crystal, case, method, remark, isotropic 29Si hyperfine parameter at the most spin-polarized atom in charge state -1 [MHz]
silicon vacancy close to the Si(111)/SiO₂ interface, "site bonded to 1 O + 3 Si, 0.9 Å into Si from interface 1", HSE06, one site in one model; this method missed its lab check, -369.0